1. gaseous RuCl4⁻, quartet, anion of: ruthenium tetrachloride: PBE0-D3(BJ)//ωB97X-D3(BJ) electronic energy of the sextet relative to the quartet 0.19 eV, electronic energy of the doublet relative to the quartet 0.53 eV
2. gaseous Mn(MeCp)(CO)2⁺, quartet, cation of: dicarbonyl(methylcyclopentadienyl)manganese: r2SCAN-D4//ωB97X-D3(BJ) electronic energy of the sextet relative to the quartet 0.82 eV